First-principles data

formula  symmetry  functional  result
Fe3Co3Ni2  Immm  r2SCAN  real part of the dielectric constant at a wavelength of 633 nm -2.4; ε″(633 nm) 20
ScAu8Ga2 intermetallic  C2/m  r2SCAN  volume-normalised absorption cross-section of a small spherical particle in water over 400–700 nm 14 μm²/μm³; volume-normalised absorption cross-section of a small spherical particle in water over 700–1350 nm 3.2 μm²/μm³
TlPrTe2 (thallium praseodymium telluride)  R-3m  r²SCAN+rVV10  Bader partial charge averaged over Tl sites 0.50 e; Bader partial charge averaged over Pr sites 1.75 e; Bader partial charge averaged over Te sites -1.12 e
holmium tetraboride (HoB4)  P4/mbm  r2SCAN  Ho 5d electron count per atom (filled states) 1.9; occupied Ho 5d band center relative to the Fermi level -4.19 eV; B 2p electron count per atom (filled states) 2.5; occupied B 2p band center relative to the Fermi level -5.42 eV
Cs2InTiCl6 (cesium indium titanium chloride)  Immm  r²SCAN+U+rVV10  mean Bader atomic volume of cesium 40.2 Å³; mean Bader atomic volume of indium 25.9 Å³; mean Bader atomic volume of titanium 9.5 Å³; mean Bader atomic volume of chlorine 32.7 Å³
Sr3BiO3Cl3  Pnma  r2SCAN  me* (DOS) 9.2 m_0; effective density of states in the conduction band at 300 K 7e+20 cm^-3; gap to the next-higher conduction band 0.00 eV; effective mass of a hole (m*h) 14 m_0; density of states effective mass of holes 9.9 m_0; valence-band effective DOS at 300 K 7.8e+20 cm^-3
PPtSe2Y4  P2/m  r2SCAN  PDOS(EF) of yttrium 4d orbitals per eV per atom of Y 0.96; PDOS(EF) of platinum 5d orbitals per eV per atom of Pt 0.16; PDOS(EF) of phosphorus 3p orbitals per eV per atom of P 0.10; PDOS(EF) of selenium 4p orbitals per eV per atom of Se 0.072
Na3NpSb2Se6  C2/m  r²SCAN+rVV10  volume per atom 26 Å³/atom
LiMn2O10S2  P1  r²SCAN+U  calculated minimum direct band gap 0.25 eV
Sc6CuP2 (scandium copper phosphide)  P-62m  r2SCAN  mean Bader atomic volume of scandium 13.6 Å³; mean Bader atomic volume of copper 31.4 Å³; mean Bader atomic volume of phosphorus 30.1 Å³
C18H14N2O4  P-1  r²SCAN+rVV10  shear modulus 8.7 GPa; E 22.7 GPa; transverse contraction ratio 0.30; D_calc 1.55 g/cm^3; incompressibility K 13.1 GPa; universal elastic anisotropy index 32
AlC2PTi4  P-6m2  r2SCAN  R(450 nm) 47 %; R(550 nm) 46 %; R(633 nm) 47 %; R(650 nm) 48 %
Sc5ZrPd4  P4/mmm  r2SCAN  volume per atom 19 Å³/atom
Hf2ON2  P1  r2SCAN  energy above the hull (EAH) 0.0 meV/atom; cohesive energy 7.50 eV atom⁻¹; D_calc 10.49 g/cm^3; energy of formation including the spin-orbit interaction -2.466 eV atom⁻¹
Br4Cl2Rb2Ta  C2/m  r²SCAN+rVV10  first-neighbor distance r(Ta–Cl) 2.35 Å; first-neighbor distance r(Ta–Br) 2.60 Å; first-neighbor distance r(Rb–Cl) 3.49 Å
Ca2NiSi (calcium nickel silicide)  Amm2  r2SCAN  first-neighbor distance r(Ni–Si) 2.22 Å; first-neighbor distance r(Ca–Ni) 2.88 Å; first-neighbor distance r(Ca–Si) 2.89 Å